First-principles data

Compound	Space group	Theory	Result
rhombohedral ScIrF₆	#148	DFT (r2SCAN)	nearest-neighbour bond length d(Ir–F) 2.00 Å; nearest-neighbour bond length d(Sc–F) 2.02 Å
orthorhombic HfPtSi₂	#63	DFT (r2SCAN)	closest Si–Si contact distance 2.33 Å; nearest-neighbour bond length d(Pt–Si) 2.34 Å; nearest-neighbour bond length d(Hf–Si) 2.77 Å
monoclinic MnAl₂I₂Cl₆	#12	r²SCAN+U+rVV10	nearest-neighbour bond length d(Al–Cl) 2.10 Å; nearest-neighbour bond length d(Al–I) 2.54 Å; nearest-neighbour bond length d(Mn–Cl) 2.55 Å
Ni14AlSi	P4/mmm	DFT (r2SCAN)	closest Ni–Ni contact distance 2.45 Å; nearest-neighbour bond length d(Ni–Si) 2.46 Å; nearest-neighbour bond length d(Ni–Al) 2.47 Å
monoclinic Y₄RuSb	#15	DFT (r2SCAN)	nearest-neighbour bond length d(Y–Ru) 2.82 Å; nearest-neighbour bond length d(Y–Sb) 3.20 Å
rhombohedral TiCoGa	#160	DFT (r2SCAN)	closest Co–Co contact distance 2.36 Å; nearest-neighbour bond length d(Ti–Co) 2.39 Å; nearest-neighbour bond length d(Co–Ga) 2.42 Å
orthorhombic Ti₂Rh₂Zn	#71	DFT (r2SCAN)	nearest-neighbour bond length d(Ti–Rh) 2.50 Å; nearest-neighbour bond length d(Rh–Zn) 2.54 Å
monoclinic CsGdP₄O₁₂	#14	DFT (r2SCAN)	nearest-neighbour bond length d(P–O) 1.48 Å; nearest-neighbour bond length d(Gd–O) 2.33 Å; nearest-neighbour bond length d(Cs–O) 3.08 Å
GaHCl2	C2/c	r²SCAN+rVV10	nearest-neighbour bond length d(Ga–H) 1.52 Å; nearest-neighbour bond length d(Ga–Cl) 2.17 Å
monoclinic Ba₅(AsO₄)₃S	#11	DFT (r2SCAN)	nearest-neighbour bond length d(As–O) 1.69 Å; nearest-neighbour bond length d(Ba–O) 2.60 Å; nearest-neighbour bond length d(O–S) 3.23 Å
TlAg3F7	Cm	DFT (r2SCAN)	nearest-neighbour bond length d(Tl–F) 2.20 Å; nearest-neighbour bond length d(Ag–F) 2.24 Å
Fr3(SO4)2	C2/m	DFT (r2SCAN)	nearest-neighbour bond length d(S–O) 1.47 Å; nearest-neighbour bond length d(Fr–O) 3.20 Å
trigonal Sc₃PdCu₂	#164	DFT (r2SCAN)	nearest-neighbour bond length d(Sc–Cu) 2.76 Å; nearest-neighbour bond length d(Sc–Pd) 2.82 Å
tetragonal CrNi₁₂Pt₃	#123	DFT (r2SCAN)	nearest-neighbour bond length d(Cr–Ni) 2.51 Å; closest Ni–Ni contact distance 2.51 Å; nearest-neighbour bond length d(Ni–Pt) 2.55 Å
monoclinic TlMo₃O₈	#12	r²SCAN+U	nearest-neighbour bond length d(Mo–O) 1.72 Å; nearest-neighbour bond length d(Tl–O) 2.89 Å
orthorhombic Mg₅AgGa₆	#71	DFT (r2SCAN)	nearest-neighbour bond length d(Mg–Ag) 2.87 Å; nearest-neighbour bond length d(Mg–Ga) 2.88 Å
Cs2Hf2O5	C2/m	DFT (r2SCAN)	nearest-neighbour bond length d(Hf–O) 1.87 Å; nearest-neighbour bond length d(Cs–O) 2.99 Å
PtAuF6	P-1	DFT (r2SCAN)	nearest-neighbour bond length d(Pt–F) 1.93 Å; nearest-neighbour bond length d(Au–F) 2.13 Å
tetragonal Rh₂PdZn₃	#123	DFT (r2SCAN)	nearest-neighbour bond length d(Rh–Zn) 2.57 Å; nearest-neighbour bond length d(Pd–Zn) 2.63 Å
monoclinic CoSi	#12	DFT (r2SCAN)	nearest-neighbour bond length d(Co–Si) 2.31 Å
trigonal NaCdAcBr₆	#163	r²SCAN+rVV10	nearest-neighbour bond length d(Cd–Br) 2.79 Å; nearest-neighbour bond length d(Na–Br) 2.97 Å; nearest-neighbour bond length d(Ac–Br) 3.04 Å
monoclinic C₂H₂CdClN₃	#15	r²SCAN+rVV10	nearest-neighbour bond length d(C–H) 1.07 Å; closest N–N contact distance 1.32 Å; nearest-neighbour bond length d(Cd–N) 2.28 Å; nearest-neighbour bond length d(Cd–Cl) 2.65 Å
Ba3(UO2)2(As2O7)(AsO4)2	C2/c	DFT (r2SCAN)	nearest-neighbour bond length d(As–O) 1.66 Å; nearest-neighbour bond length d(U–O) 1.79 Å; nearest-neighbour bond length d(Ba–O) 2.69 Å
orthorhombic Ag₃Al₅	#38	DFT (r2SCAN)	nearest-neighbour bond length d(Ag–Al) 2.71 Å; closest Al–Al contact distance 2.74 Å